DFT results

rev-vdW-DF2 run on ordered MoS1.25Se0.25Te0.5 in #156 finished: volume = 20 Å³/atom
DFT-PBE run on B2AlSb3 in #44 (remark: doubtful: the gap is so narrow that the bands may be inverted) finished: hole mass (harmonic mean over directions) = 0.184 m_e
DFT-PBE run on MnPrO2S in #123 (remark: doubtful) finished: density of states within about 0.2 eV of the Fermi level = 1.990 states/eV per atom
SevenNet-0 (machine-learned potential) run on PdCo3Ge2Si2 in Pm finished: bulk modulus = 159 GPa
DFT-PBE run on GeSnO3 in #38 finished: electron effective mass = 0.36 m_e
GFN1-xTB (tight binding) run on Al2InP3 in #25, +1% uniaxial strain parallel to [010] finished: energy relative to the unstrained cell = 0.586 meV/atom, uniaxial stress, positive in tension = 0.830 GPa
DFT-PBE run on Sn2Na6S7 in #15, biaxial ε∥ = -0.75%, (100) plane finished: longest distance from Sn to its first shell of neighbours = 2.468 Å, strain normal to the (100) plane = 1.126 %
DFT-PBEsol run on Mo2VCsO8 in #164 finished: largest spin moment on one atom = 1.517 μB